Within DFT-PBEsol, the (110) Co2PdNi2 surface (space group I4/mmm) (d_slab = 3.6 Å) is found to have a surface energy of 2.40 J/m2.

the (100) AcHO2 surface (space group P21/m) (d_slab = 8.7 Å) was studied in DFT (r2SCAN), where its surface energy equals 0.55 J/m2.

Within vdW-DF2, the (010) surface of Pb3Zn2S5 (space group C2/m) (4.1 Å film) (remark: doubtful: it includes the strain energy of another functional's geometry) is found to have a surface energy of 0.22 J/m2.

the (100) ZrTa2Si2 surface (space group P4/mbm) (d_slab = 10.3 Å) was studied in DFT (r2SCAN), where its surface energy equals 2.67 J/m2.